Calculations on the aqueous ligand substitution [Ta(C<sub>2</sub>O<sub>4</sub>)(OH)<sub>3</sub>(H<sub>2</sub>O)] + C<sub>2</sub>H<sub>2</sub>O<sub>4</sub> → [TaO(C<sub>2</sub>HO<sub>4</sub>)(C<sub>2</sub>O<sub>4</sub>)(H<sub>2</sub>O)<sub>2</sub>] + H<sub>2</sub>O (ligand, in any protonation state: oxalate) with ωB97M-V/C-PCM//B3LYP-D4 with no outer waters (remark: not checked against measurements, and ωB97M-V/SMD's mean absolute error on binding constants is 8.1 log units) yield a log_10 K (25 °C) of -5.3.
With ωB97M-V/C-PCM//B3LYP-D4 with no outer waters, we obtain for the aqueous equilibrium [Ti(OH)4(H2O)2] + C5H9NO4 ⇌ [Ti(C5H7NO4)(OH)2(H2O)] + 3 H2O (ligand, in any protonation state: L-glutamate) (remark: not checked against measurements, and ωB97M-V/SMD's mean absolute error on binding constants is 8.1 log units) a log_10 K (25 °C) of 10.8.
Calculations on the aqueous ligand substitution [CrO<sub>2</sub>(O<sub>2</sub>)(H<sub>2</sub>O)] + H<sub>2</sub>O<sub>2</sub> → [CrO(O<sub>2</sub>)<sub>2</sub>(H<sub>2</sub>O)] + H<sub>2</sub>O (ligand, in any protonation state: peroxide) with PBE0-D3(BJ)/SMD//B3LYP-D4 with no outer waters (remark: not checked against measurements, and ωB97M-V/SMD's mean absolute error on binding constants is 8.1 log units) yield a log_10 K (25 °C) of 5.7.
With r2SCAN-D4/SMD//B3LYP-D4 with 12 explicit outer waters, we obtain for the aqueous equilibrium [GeCl3(OH)] + Cl⁻ + H⁺ ⇌ [GeCl4(H2O)] (remark: not checked against measurements, and ωB97M-V/SMD's mean absolute error on binding constants is 1.8 log units; a structure keeps a stray imaginary mode; a species often fell apart among outer waters) a log_10 K (25 °C) of -6.7.
Calculations on the aqueous equilibrium [SbF3(OH)]⁻ + HF ⇌ [SbF4(H2O)]⁻ with ωB97M-V/C-PCM//B3LYP-D4 with no outer waters (remark: not checked against measurements, and ωB97M-V/SMD's mean absolute error on binding constants is 8.1 log units) yield a log_10 K (25 °C) of 4.0.
Calculations on the aqueous ligand substitution [Hf(OH)<sub>4</sub>(H<sub>2</sub>O)<sub>2</sub>] + H<sub>4</sub>SiO<sub>4</sub> → [Hf(H<sub>3</sub>SiO<sub>4</sub>)(OH)<sub>3</sub>(H<sub>2</sub>O)<sub>2</sub>] + H<sub>2</sub>O (ligand, in any protonation state: silicate) with DLPNO-CCSD(T)/CBS//B3LYP-D4 plus ωB97M-V/SMD solvation with no outer waters (remark: not checked against measurements, and ωB97M-V/SMD's mean absolute error on binding constants is 8.1 log units) yield a log_10 K (25 °C) of 4.1.
With ωB97M-V/SMD//B3LYP-D4 with 12 explicit outer waters, we obtain for the aqueous equilibrium [TaO(OH)3(H2O)2] + C3H6O3 ⇌ [Ta(C3H4O3)(OH)3(H2O)] + 2 H2O (ligand, in any protonation state: L-lactate) (remark: not checked against measurements, and ωB97M-V/SMD's mean absolute error on binding constants is 1.8 log units) a log_10 K (25 °C) of 7.8 and a Δ<sub>r</sub>G⦵(25 °C) of -44.4 kJ mol⁻¹.
Calculations on the binding of neutral C<sub>3</sub>H<sub>6</sub>O<sub>3</sub> to [Ti(OH)<sub>4</sub>(H<sub>2</sub>O)<sub>2</sub>] in water yielding [Ti(C<sub>3</sub>H<sub>4</sub>O<sub>3</sub>)(OH)<sub>2</sub>(H<sub>2</sub>O)<sub>2</sub>] and 2 H<sub>2</sub>O (ligand, in any protonation state: L-lactate) with r2SCAN-D4/SMD//B3LYP-D4 with no outer waters (remark: not checked against measurements, and ωB97M-V/SMD's mean absolute error on binding constants is 8.1 log units) yield a log_10 K (25 °C) of 9.2.